reaction SiCl2I2(g) + e⁻ → SiClI2⁻(g) + Cl(g) / ωB97M-V//ωB97X-D3(BJ) (remark: not checked against measurements) / thermochemical threshold energy at 0 K: 1.21 eV